DFT results

When Cl6 Cr1 Cs2 Na1 (P-3m1, #164) is calculated with r2SCAN+U+rVV10, the formation energy is -1.97 eV per atom. When TiMn2Rh3 (Cmmm) is calculated with DFT (r2SCAN), the formation energy is -0.68 eV per atom. When F7 Tl4 W1 (C2/m, #12) is calculated with r2SCAN+U, the formation energy is -2.10 eV per atom. When TlBa2ReO6 (R-3) is calculated with DFT (r2SCAN), the formation energy is -2.24 eV per atom. When Au6 In1 Zn2 (C2/m, #12) is calculated with DFT (r2SCAN), the formation energy is -0.11 eV per atom. When Ca3 In2 Mg3 (P-62m, #189) is calculated with DFT (r2SCAN), the formation energy is -0.26 eV per atom. We ran DFT (r2SCAN) on Cr1 Ir2 Ru1 (Pmm2, #25) and found that its formation energy is -0.18 eV per atom. We ran DFT (r2SCAN) on NiIrSn2 (P-3m1) and found that its formation energy is -0.25 eV per atom. We ran DFT (r2SCAN) on Sn2 Ta1 (Fddd, #70) and found that its formation energy is 0.01 eV per atom. We ran DFT (r2SCAN) on Sr6PdPt2 (P-31m) and found that its formation energy is -0.60 eV per atom. We ran r2SCAN+rVV10 on C<sub>6</sub>H<sub>9</sub>N<sub>3</sub>OS (P2<sub>1</sub>/c, #14) and found that its formation energy is -0.17 eV per atom. We ran DFT (r2SCAN) on Ag3 Au2 Zn4 (C2/m, #12) and found that its formation energy is -0.13 eV per atom.